1. C-site vacancy close to the SiO2/4H-SiC interface, model 3 with SiO2 on both polar faces, 1.2 Å deep in 4H-SiC from interface 1, SiO2 on the (0001) Si face, 4-fold Si-coordinated site: hybrid DFT (HSE06) (remark: one site in one model; shallow levels aren't counted; the defect moves or rebonds away from this site) most stable defect charge state at the valence-band edge of 4H-SiC 2 e, most stable charge state when EF lies at the CBM of 4H-SiC -2 e